1. amorphous Si3N4 with 4.3 NH2 and 4.3 NH per nm², (cyclopentadienyl)tris(dimethylamido)hafnium adsorbed on a full inhibitor layer of butanoic acid (bound by nPrCOOH + NH2* → C4H7O2* + NH3; 4.3 per nm²), 1.16 nm² cell, gas at 10 Pa: transition-state theory on optB88-vdW//r²SCAN+rVV10 (remark: not checked against measurements; one patch of a glass that a learned potential made; the slab has a lower form; with estimated vibrations) log10 of the equilibrium fractional coverage by the intact molecule, ignoring reactions (250 °C) -4.9
2. amorphous SiO2 with 4.1 OH per nm², trimethylaluminium adsorbed, 1.45 nm² cell, gas at 10 Pa: transition-state theory on rev-vdW-DF2//r²SCAN+rVV10 (remark: not checked against measurements; one patch of a glass that a learned potential made; the slab has a lower form) log10 of the equilibrium fractional coverage by the intact molecule, ignoring reactions (250 °C) -5.5
3. W (110), bare, tetrakis(tert-butoxo)hafnium adsorbed on a full inhibitor layer of acetic acid (bound by AcOH → C2H3O2* + ½ H2; 7.4 per nm²), 1.48 nm² cell, gas at 10 Pa: transition-state theory on r²SCAN+rVV10 (remark: not checked against measurements; with estimated vibrations) log10 of the equilibrium fractional coverage by the intact molecule, ignoring reactions (250 °C) -10.7
4. TiN(100) (clean surface), bis(ethylcyclopentadienyl)ruthenium adsorbed on a full inhibitor layer of butyltrihydroxysilane (bound by Si(nBu)(OH)3 → SiC4H11O3* + ½ H2; 5.6 per nm²), less one molecule per cell,, 1.78 nm² cell, gas at 10 Pa: transition-state theory on optB88-vdW//r²SCAN+rVV10 (remark: not checked against measurements; with estimated vibrations) log10 of the equilibrium fractional coverage by the intact molecule, ignoring reactions (250 °C) -6.9